Relaxed structures from a DFT study of these cases:
- solid Fe(C5H3BrI)(C5H5) (C5H3BrI has SMILES Brc1c[cH-]cc1I); molecular crystal
- gaseous Fe(C5H3BrI)(C5H5) (C5H3BrI has SMILES Brc1c[cH-]cc1I)

They can include metastable forms, forms that only their symmetry keeps from distorting, and reference structures, such as a clean host or a free molecule. Many lattices were held, and may come from another functional.

The crystal (Fe(C5H3BrI)(C5H5)), relaxed in rev-vdW-DF2 with the lattice free:
{"group": "P2_12_12_1", "cell": {"a": 9.665, "b": 10.281, "c": 10.371}, "sites": [["Br", "4a", 0.0497, 0.8314, 0.3413], ["C", "4a", 0.0063, 0.2106, 0.4741], ["C", "4a", 0.0398, 0.6026, 0.1027], ["C", "4a", 0.0492, 0.995, 0.4262], ["C", "4a", 0.0568, 0.4538, 0.7442], ["C", "4a", 0.0959, 0.5868, 0.7238], ["C", "4a", 0.1231, 0.1699, 0.5497], ["C", "4a", 0.1479, 0.3998, 0.8395], ["C", "4a", 0.1499, 0.0358, 0.5199], ["C", "4a", 0.2103, 0.6154, 0.8071], ["C", "4a", 0.2427, 0.4999, 0.8786], ["Fe", "4a", 0.0438, 0.5554, 0.9127], ["H", "4a", 0.0303, 0.904, 0.801], ["H", "4a", 0.0415, 0.8067, 0.0237], ["H", "4a", 0.0456, 0.6549, 0.6584], ["H", "4a", 0.1281, 0.5996, 0.168], ["H", "4a", 0.1439, 0.3017, 0.8792], ["H", "4a", 0.1774, 0.5096, 0.4523], ["H", "4a", 0.1797, 0.2287, 0.6194], ["H", "4a", 0.2384, 0.2909, 0.3166], ["I", "4a", 0.1868, 0.0818, 0.0837]]}

A free molecule (1 Br, 10 C, 1 Fe, 8 H and 1 I atoms), relaxed in rev-vdW-DF2:
21
pbc="F F F"
H 1.167 -1.197 2.194
H 2.268 -1.684 -0.235
H -1.526 -1.253 1.921
H 0.249 -2.031 -2.014
H -2.097 -1.777 -0.676
H 0.251 1.142 -2.625
H 2.277 1.471 -0.837
H -2.102 1.389 -1.284
Br 1.59 2.141 2.245
I -2.212 2.126 2.017
C 0.623 -1.424 1.279
C 1.204 -1.669 -0.007
C -0.801 -1.454 1.135
C 0.138 -1.85 -0.948
C -1.103 -1.718 -0.24
C 0.139 1.355 -1.564
C 1.211 1.52 -0.627
C -1.104 1.477 -0.861
C 0.626 1.74 0.663
C -0.806 1.715 0.523
Fe 0.009 -0.017 -0.06
